- willemite-II N₄Si₃, -1.2% biaxial strain in the (111) plane: GFN1-xTB (tight binding) m_e* 0.75 m₀ [lab value: N4Si3 (amorphous): electron mass 0.5 m_e (film, approximate value)]
- CuI (space group P4/nmm, No. 129), +2% uniaxial strain along [110], other dimensions held: PET-OMAD-S+D3(BJ) (machine-learned potential) lowest optical phonon frequency at Γ (imaginary shown as negative) 14.57 cm⁻¹
- HfO₈SiTi₂ (space group Pmmm, No. 47): SevenNet-l3i5 (machine-learned potential) (remark: without LO-TO splitting) highest Γ-point phonon frequency 863 cm⁻¹
- GaN₄Sc₃ (space group R-3m, No. 166), +2.25% uniaxial strain along [11-20], other dimensions held: GGA-PBEsol (remark: doubtful: the gap is so narrow that the bands may be inverted) m_e* 0.35 m₀
- AuCu2AsTe4 (space group P-42m): GGA-PBE V/N 29 A^3/atom
- C₃MoN₃Nb₅ (space group P3m1, No. 156): r²SCAN a-axis lattice constant 3.013 Å, lattice parameter c 16.50 Å, theoretical density 8.174 g cm⁻³, mean nearest-neighbour distance 2.186 Å
- Si₇Sn (space group P-4m2, No. 115): PET-OMat-S (machine-learned potential) Hill-averaged shear modulus G_H 49.41 GPa, aggregate Young's modulus Y (VRH) 122.1 GPa, elastic modulus C11 149.4 GPa, elastic modulus C12 28.01 GPa, elastic modulus C13 52.53 GPa, elastic modulus C33 128.0 GPa
- CoLi₂NiO₄ (space group P-3m1, No. 164): GGA-PBEsol magnetic moment 0.1 μB per atom
- NbO₅Ta (space group Pmc2₁, No. 26), -1.5% uniaxial strain along [010]: GGA-PBE V/N 18 A^3/atom
- Cd₄HgSe₅ (space group I-4, No. 82): MACE-MPA-0 (machine-learned potential) (remark: without LO-TO splitting) highest Γ-point phonon frequency 164 cm⁻¹
- NiPdSi (space group Amm2, No. 38): GGA-PBE near-Fermi-level density of states (DOS, window half-width ≈ 0.2 eV) 0.252 states/eV per atom
- Mo₂SSe₃ (space group Pmn2₁, No. 31), -2.4% biaxial strain in the (001) plane, other dimensions held: MACE-MPA-0+D3(BJ) (machine-learned potential) elastic strain energy 18.88 meV atom⁻¹, ⟨σ_∥⟩ (tension positive) -6.729 GPa
- thortveitite (Sc2Si2O7) (space group C2/m), -3% biaxial strain in the (001) plane: GLLB-SC computed lowest direct bandgap 8.152 eV
- As₅In₆Sb (space group Pm, No. 6): PET-MAD-S 1.6 (machine-learned potential) Debye temperature from elastic constants 218.4 K
- MoRu (space group Amm2, No. 38): GGA-PBEsol a-axis lattice constant 4.373 Å, unit-cell parameter b 2.678 Å, lattice parameter c 24.58 Å, theoretical density 11.37 g cm⁻³, mean nearest-neighbour distance 2.667 Å, closest interatomic contact involving ruthenium 2.646 Å
- Ag5NiSn2 (space group Pmm2): r2SCAN+rVV10 computed band gap 0.0 eV